First-principles data

- alpha-Al$_2$O$_3$ in #167, V_Al, charge -3, no free-carrier scattering, 1e20 defects/cm³, averaged over directions: r²SCAN + T-matrix and Boltzmann transport (remark: this method missed its lab check on dopants that give free carriers; the defect's scattering is probably a little low; the change in the bonds probably reaches beyond the atoms calculated; a lower structure may have been missed; this charge state may not be the stable one) lattice thermal conductivity (LTC) at T = 200 K 49.9 W/m·K, lattice thermal conductivity (LTC) at T = 400 K 21.9 W/m·K, lattice thermal conductivity (LTC) at T = 600 K 15.0 W/m·K